{"formula": "Y_1 on clean InP(110)", "xc": "r2SCAN+rVV10", "remark": "a lower site may have been missed; the adatom is metastable, as it's lower once it enters or rearranges the surface; it lies within the top layers, so is no ordinary adatom", "distance to the nearest P atom (at its lowest site) [Å]": 2.67, "height above the clean surface's outermost atom (at its lowest site) [Å]": 0.19, "Bader charge (at its lowest site) [e]": 1.73, "magnitude of its Hirshfeld spin moment (at its lowest site) [μB]": 0.03}